DFT results

compound & case & theory & remark & lower limit of log10 of the uptake rate on Ru(0001) over that on hydroxylated Si3N4 (250 °C) & lower limit of log10 of the uptake rate on Ru(0001) over that on hydroxylated Si3N4 (350 °C) & upper limit of log10 of the uptake rate on Ru(0001) over that on hydroxylated Si3N4 (250 °C) & upper limit of log10 of the uptake rate on Ru(0001) over that on hydroxylated Si3N4 (350 °C) \\
\hline
bare Ru(0001) compared with β-Si$_{3}$N$_{4}$(0001) terminated by 6.0 OH and 6.0 NH groups per nm² & initial uptake of tricarbonyl(trimethylenemethane)ruthenium after the inhibitor acetic acid (100 Pa; a layer with a one-molecule gap in each cell wherever it stays), gas-phase precursor at a pressure of 10 Pa & transition-state theory on rev-vdW-DF2//r²SCAN+rVV10 (no better than guessing on published processes) & this method missed its lab check on sticking probabilities; first steps on ideal surfaces, not a film's selectivity; the limits are for a further step that takes 1 s or no time; the slab has a lower form; this approach missed its lab check on selectivity; uptake on Ru(0001) is rough; uptake on hydroxylated Si3N4 may be too low & -9.5 & -8.0 & -7.0 & -5.0 \\